First-principles data

amorphous InGaZnO₄ bearing 6.9 OH groups per square nanometer, C atom (bonded to H and 2 C; one of 4 alike) of intact adsorbed InCp, coverage 0.86 per nm² by HSE06 ΔSCF on r²SCAN+rVV10 geometries (remark: not checked against measurements; one small patch, and a learned potential made the glass; the surface is metastable, as it has a lower form; partly dissociated, with a bond stretched by over 18%) → core-level C 1s binding-energy shift (relative to C bonded to H, 2 C and In in gaseous InCp) -1.27 eV
dried non-crystalline SiO₂ with strained, surface-exposed Si and free OH at an areal density of 1.4 nm⁻², C atom (bonded to N and 2 C; C-N 1.37 Å, C-C 1.39 to 1.40 Å) of intact adsorbed benzotriazole, coverage 0.69 per nm² by HSE06 ΔSCF on r²SCAN+rVV10 geometries (remark: not checked against measurements; one small patch, and a learned potential made the glass; the surface is metastable, as it has a lower form) → core-level C 1s binding-energy shift (relative to C bonded to N and 2 C in gaseous benzotriazole, 1.36, 1.39 and 1.41 Å from its heavy neighbours) 1.37 eV